Calculated properties

Task: estimate the DFT (LDA) result for BiSbSTe2 [Pm, #6].
Answer: E_form -0.18 eV/atom

Task: estimate the DFT-PBEsol result for BiNaS2 [Fdd2, #43].
Answer: E_form -0.75 eV/atom